Calculated properties

When Lu substituting for Sr in scheelite SrWO4 [I41/a] (25% Lu) is calculated with PBEsol+SOC, the net spin magnetisation per cell is 0.954 μB and the maximum absolute site-resolved orbital moment m<sub>orb</sub> is 0.010 μB.
We ran PBEsol+U on the point defect Ba<sub>Cs</sub> (site 2 of 2) in CsFeF<sub>4</sub> [P4/nmm] (1/4 substitution) (remark: not the ground state) and found that its net spin magnetisation per cell is 19 μB and its largest on-site spin moment is 3.838 μB.
When the point defect W<sub>Fe</sub> (8-fold site) in Fe<sub>3</sub>Al<sub>2</sub>Si<sub>3</sub> [P-1] (1/12 substitution) is calculated with r2SCAN+rVV10 (remark: doubtful: the moment doesn't fit the electron count, so bands are partly filled on this k-mesh), the net spin magnetisation per cell is 1.859 μB and the largest on-site spin moment is 1.130 μB.
We ran GGA-PBEsol on the neutral point defect V<sub>Os</sub> in Rb<sub>2</sub>OsO<sub>2</sub>F<sub>4</sub> [C2/m] (36-atom supercell) (remark: doubtful) and found that its net spin magnetisation per cell is 2 μB.
We ran SOGGA on the point defect Se<sub>I</sub> in H<sub>6</sub>AlO<sub>4</sub>I [C2/c] (1/4 substitution) and found that its net spin magnetisation per cell is 1 μB and its largest on-site spin moment is 0.506 μB.
When the neutral point defect Al<sub>Cr</sub> (next to 10 Al and 4 Cr) in CrAl [Pnma] (32-atom supercell) is calculated with r²SCAN (remark: doubtful: the moment doesn't fit the electron count, so bands are partly filled on this k-mesh), the net spin magnetisation per cell is 2.47 μB and the largest on-site spin moment is 2.545 μB.
When the point defect In<sub>Sn</sub> in Ga<sub>2</sub>SnI<sub>6</sub> [R3] (1/4 substitution) is calculated with r2SCAN+D3(BJ), the net spin magnetisation per cell is 1 μB and the largest on-site spin moment is 0.332 μB.
When Ag substituting for Mo in scheelite-type BaMoO4 [I41/a] (1 in 4) is calculated with GGA-PBEsol, the net spin magnetisation per cell is 3 μB and the largest on-site spin moment is 0.544 μB.